Simulation summary

Ti4Co2AuIn4 [P2/m] by DFT-r2SCAN => heat of formation -0.32 eV atom⁻¹
Al5As4Sb [Imm2, No. 44], under biaxial strain of +2.4% in the (001) plane by DFT-r2SCAN => calculated minimum direct energy gap 1.277 eV
Sr4PBiO [I4mm, No. 107] by DFT-PBEsol => G_VRH 28.39 GPa, Young's modulus (Voigt–Reuss–Hill average) 70.22 GPa, elastic constant C11 88.30 GPa, elastic constant C12 27.71 GPa, elastic constant C13 22.88 GPa
FeCu3 [I4/mmm, No. 139] by DFT-PBEsol => net magnetic moment μ 0.69 μB/atom
Y4GaInN6 [C2/m, No. 12] by mBEEF => CBM effective mass 0.42 mₑ
Y2AuPd3 [P4mm, No. 99], +0.5% [100] uniaxial strain by DFT-PBEsol => strain energy per atom 0.087 meV/atom, σ (uniaxial, tension positive) 0.306 GPa
Mn3CoPtNi5 [Pm, No. 6] by BEEF-vdW => net magnetic moment μ 1.50 μB/atom
Cu2In2Te3S [C2] by DFT-HSE06 => volume per atom 28.1 Å³/atom